SiC₃O₈ (space group C2)
functional: LDA
remark: doubtful: it includes the strain energy of another functional's geometry
ΔE_f: -1.59 eV atom⁻¹

YScO3 (space group Pm-3m)
functional: PBE
calculated direct band gap: 2.359 eV

CuZnS₂ (space group P-6m2)
functional: LDA
remark: doubtful: it includes the strain energy of another functional's geometry
ΔE_f: -0.35 eV atom⁻¹

In2Ga3AlN6 (space group Cm), -1.5% biaxial strain in the (001) plane
functional: LDA
electron effective mass: 0.14 m_e

InNaO (space group P4/mmm)
functional: SevenNet-l3i5 (machine-learned potential)
Hill shear modulus: 35.41 GPa
modulus of elasticity (Hill average): 80.63 GPa
highest zone-center phonon frequency of the computed cell: 335.1 cm⁻¹

TaWN₂ (space group P4/mmm)
functional: revTPSS
ΔE_f: -0.32 eV atom⁻¹

Li2Cr3TeO8 (space group P63mc)
functional: r2SCAN
largest single-site spin moment (m_max): 2.830 Bohr magnetons

HfCo₅NiGe₆ (space group Cmm2), at 15 GPa
functional: PBEsol
net spin moment: 0.02 μB/atom